First-principles data

pristine Cu(100), reaction Ru(tmm)(CO)3 → Ru(tmm)(CO)2* + CO* (Ru(tmm)(CO)3 = tricarbonyl(trimethylenemethane)ruthenium), 1.01 nm² periodic slab, gas held at 10 Pa / transition-state theory on rev-vdW-DF2//r²SCAN+rVV10 (remark: this method missed its lab check on sticking probabilities; a higher saddle may lie on the way; the adsorbed molecule has a nearly broken bond) / Arrhenius activation energy of the reaction from the adsorbed state at 250 °C 0.85 eV / log10 of the forward rate constant from the adsorbed state (s⁻¹) at 250 °C 4.5 / log10 of the forward rate per site in s⁻¹ at 250 °C, ignoring the reverse reaction 3.8
pristine Ru(0001), H2O adsorbed on a full inhibitor layer of pivalic acid (bound by tBuCOOH → C5H9O2* + ½ H2; 3.8 per nm²), 1.57 nm² periodic slab model / r²SCAN+rVV10 / difference in cell dipole moment, after minus before adsorption (positive if its positive end points outward) 0.14 e Å / adsorption-induced change in work function, ΔW -0.17 eV / ΔE_ZPE of adsorption 0.12 eV / entropy change upon adsorption within the harmonic approximation, T = 250 °C, p = 1 bar -157 J/(mol K)
pristine Rh(111), reaction RuO4 → RuO3* + O*, 0.99 nm² periodic slab, gas held at 10 Pa / transition-state theory on r²SCAN+rVV10 (remark: this method missed its lab check on sticking probabilities; a bond of the adsorbed molecule is much longer than in the gas; a higher saddle may lie on the way; a lower path may exist; r2SCAN+rVV10's magnetism here may be an artefact) / Arrhenius activation energy of the reaction from the adsorbed state at 250 °C 0.06 eV / log10(A / s⁻¹) for the reaction from the adsorbed state at 250 °C 12.7 / log10 of the forward rate constant from the adsorbed state (s⁻¹) at 250 °C 12.1
pristine Pt(111), reaction Ru(tmm)(CO)3 → C7H5O3Ru* + H* (by C-H scission; Ru(tmm)(CO)3 = tricarbonyl(trimethylenemethane)ruthenium) at a full inhibitor layer of 3-hexyne (bound by hexyne → C6H9* + ½ H2; 3.0 per nm²), less one molecule per cell,, 1.67 nm² periodic slab model / optB88-vdW//r²SCAN+rVV10 (remark: not checked against measurements) / E_TS relative to the separated reactants 0.37 eV / reaction barrier from the adsorbed state 0.52 eV / increase in TS energy caused by the inhibitor, relative to the uninhibited surface, each at its best site 2.58 eV / ΔE_r for forming the adsorbed products from the non-interacting reactants 0.09 eV
amorphous SiO₂ with 4.1 OH per 100 Å² of surface, reaction O-H* + Ru(tmm)(CO)3 → O-Ru(CO)3(tmm·H)* (Ru(tmm)(CO)3 = tricarbonyl(trimethylenemethane)ruthenium) at a full inhibitor layer of phenylphosphonic acid (bound by PhPO3H2 + OH* → PC6H6O3* + H2O; 3.4 per nm²), 1.45 nm² periodic slab model / rev-vdW-DF2//r²SCAN+rVV10 (remark: not checked against measurements; a surface atom is drawn up, over an unknown barrier; from a constrained structure, not a true saddle; one patch of a glass that a learned potential made; the slab has a lower form) / E_TS relative to the separated reactants 4.65 eV / reaction barrier from the adsorbed state 5.15 eV / increase in TS energy caused by the inhibitor, relative to the uninhibited surface, each at its best site 4.41 eV
Si-OH/Ge-H-terminated Si₀.₅Ge₀.₅(100), every dimer having OH on its Si and H on its Ge, on alternate sides of the row, HfCl4 adsorbed on a full inhibitor layer of (dimethylamino)trimethylsilane (bound by SiMe3(NMe2) + H* → SiC3H9* + C2H7N; 3.3 per nm²), 1.22 nm² periodic slab, gas held at 10 Pa / transition-state theory on rev-vdW-DF2//r²SCAN+rVV10 (remark: not checked against measurements; one random arrangement of the alloy; with estimated vibrations) / log10 of the equilibrium fractional coverage by the intact molecule at 250 °C, ignoring reactions -10.6
disordered RuO2 layer on Ru(0001), with 3.8 OH per nm² (a model of ruthenium's native oxide), reaction O-H* + Ru(EtCp)2 → O-Ru(EtCp)* + EtCpH (Ru(EtCp)2 = bis(ethylcyclopentadienyl)ruthenium) at a full inhibitor layer of acetic acid (bound by AcOH + OH* → C2H3O2* + H2O; 3.8 per nm²), less one molecule per cell,, 1.57 nm² cell, gas at 10 Pa / transition-state theory on optB88-vdW//r²SCAN+rVV10 (remark: not checked against measurements; its electronic state is in doubt; one patch of a glass that a learned potential made; the reference layer relaxed to a lower form; with estimated vibrations) / Arrhenius activation energy of the reaction from the adsorbed state at 250 °C 1.83 eV / log10 of the forward rate constant from the adsorbed state (s⁻¹) at 250 °C -5.1 / log10(k_−1/s⁻¹) for the reverse step at 250 °C 4.6 / E_a for desorption of the gaseous product (Arrhenius, 250 °C) 1.04 eV / 250 °C desorption rate constant of the gaseous product, as log10(k/s⁻¹) 8.9 / log10 of the reactive uptake coefficient at 250 °C -13.5
a-MoO₃ with 4.1 OH/nm² (Mo native oxide model), reaction [C2H3O2]* + MoCl5 → Cl* + [C2H3O2]MoCl4* at a full inhibitor layer of acetic acid (bound by AcOH + OH* → C2H3O2* + H2O; 4.1 per nm²), less one molecule per cell,, 1.46 nm² periodic slab model / rev-vdW-DF2//r²SCAN+rVV10 (remark: not checked against measurements; a structure isn't fully relaxed; one patch of a glass that a learned potential made; the reference layer relaxed to a lower form) / ΔE_r for forming the adsorbed products from the non-interacting reactants -0.66 eV
TiN(100) (clean surface), Mo(CO)6 adsorbed on a full inhibitor layer of bis(dimethylamino)dimethylsilane (bound by SiMe2(NMe2)2 → SiC4H12N* + C2H6N*; 1.1 per nm²), less one molecule per cell,, 1.78 nm² periodic slab, gas held at 10 Pa / transition-state theory on optB88-vdW//r²SCAN+rVV10 (remark: not checked against measurements; its electronic state is in doubt; with estimated vibrations) / log10 of the equilibrium fractional coverage by the intact molecule at 250 °C, ignoring reactions -0.2
0.50 ML O/Mo(110) in the (2×1) phase (3-fold hollow sites), MoO2Cl2 adsorbed on a full inhibitor layer of butanethiol (bound by BuSH → C4H9S* + ½ H2; 5.0 per nm²), less one molecule per cell,, 1.82 nm² periodic slab model / transition-state theory on rev-vdW-DF2//r²SCAN+rVV10 (remark: not checked against measurements; the reference layer relaxed to a lower form; with estimated vibrations) / log10 of the first-order rate constant for molecular desorption in s⁻¹ at 250 °C 12.4
wurtzite CoO(0001) with 5.7 bridging OH per nm² (a model of cobalt's native oxide), reaction C3H9OSi* + H2O → C3H10OSi + OH* at a full inhibitor layer of (dimethylamino)trimethylsilane (bound by SiMe3(NMe2) + H* → SiC3H9* + C2H7N; 2.8 per nm²), 1.40 nm² cell / rev-vdW-DF2//r²SCAN+rVV10 (remark: r2SCAN+rVV10 missed its lab check on layers' densities and losses; a higher saddle may lie on the way; includes a rearrangement of the surface; the saddle may be that of another motion; the top comes before the co-reactant splits; this method nearly closes the oxide's gap) / reaction barrier from the adsorbed state 0.75 eV
amorphous HfO₂ with 6.7 OH per 100 Å² of surface, reaction [C6H6N]* + GaMe3 → Me* + [C6H6N]GaMe2 (GaMe3 = trimethylgallium) at a full inhibitor layer of aniline (bound by aniline + OH* → C6H6N* + H2O; 4.2 per nm²), less one molecule per cell,, 1.19 nm² periodic slab, gas held at 10 Pa / transition-state theory on optB88-vdW//r²SCAN+rVV10 (remark: not checked against measurements; from a constrained structure, not a true saddle; one patch of a glass that a learned potential made; the products lie above the transition state; with estimated vibrations) / log10 of the net rate per site in s⁻¹ at 150 °C, ignoring competing reactions -8.5 / log10 of the net rate per site in s⁻¹ at 250 °C, ignoring competing reactions -7.5 / log10 of the net rate per site in s⁻¹ at 350 °C, ignoring competing reactions -6.8